Calculated properties

compound; space group; case; method; result
rhombohedral AlBNAs; R3m; at 0.5 gigapascals; r2SCAN+rVV10; "unit-cell edge length a 2.981 Å; unit-cell parameter c 39.49 Å; density ρ 4.154 g/cm3; average nearest-neighbor distance 1.882 Å; minimum distance from Al to its nearest neighbors 1.828 Å; maximum first-shell bond length around aluminum 1.925 Å"
monoclinic Li3CuB4C4; P2/m; -; PBE; "unit-cell edge length a 4.769 Å; b 2.765 Å; unit-cell parameter c 7.465 Å; density ρ 3.016 g/cm3; average nearest-neighbor distance 1.802 Å; angle between the a and c axes of the conventional cell 100.7 °"